DFT results

Q: What does PBEsol give for GeTiO3 (Amm2)?
A: The formation energy per atom is -2.28 eV atom⁻¹.

Task: estimate the PBE result for Rh4Ni4Zn5C4 (Cmmm).
Answer: largest local spin magnetic moment μ_spin 0.000 μ_B